HISS predicts that an O vacancy near the interface of amorphous Al2O3 on bixbyite In2O3(001) (2.4 Å into the bixbyite In2O3 from interface 1, at a site bonded to 4 In, Fermi level at the VBM of bixbyite In2O3, against O2 molecules) (remark: one site in one model; not checked against measurements) has a formation energy (charge +2) of -2.46 eV, a formation energy (charge +1) of 1.08 eV and a formation energy (charge 0) of 4.44 eV.